H at an interstitial site in low-density amorphous InGaZnO4, ρ = 5.24 g cm⁻³, charge -1, as a hydroxyl whose O is bonded to Zn at 1.96 Å, Zn at 2.16 Å, In at 2.22 Å, with the next O 1.96 Å from H by DFT (r2SCAN) (remark: a learned potential made the glass; this method's wavenumbers just missed their lab check) -> harmonic O-H stretch wavenumber 3402 cm-1, O-H bond length 0.985 Å, Bader charge of H 0.62 e